Calculations on TmVO3 in Pnma with r2SCAN+U yield a volume of 10.9 Å³/atom.
With r2SCAN+rVV10, we obtain for SnGeSe2 in Pmn21 a volume of 25.3 Å³/atom.
Calculations on WPd<sub>3</sub>Pt<sub>12</sub> in P4/mmm, tetragonal with r2SCAN yield a volume of 15.2 Å³/atom.
Calculations on Y3Pd12In in P4/mmm with r2SCAN yield a volume of 16.9 Å³/atom.
With r2SCAN, we obtain for strontium lanthanum gallate in Cmcm, orthorhombic a volume of 13.3 Å³/atom.
Calculations on NiIrB in F-43m with r2SCAN yield a volume of 10.8 Å³/atom.
Calculations on BaPd<sub>12</sub>Ge<sub>6</sub> in R-3m, rhombohedral with r2SCAN yield a volume of 17.4 Å³/atom.
With r2SCAN+rVV10, we obtain for AgSb<sub>2</sub> in P-3m1, trigonal a volume of 25.2 Å³/atom.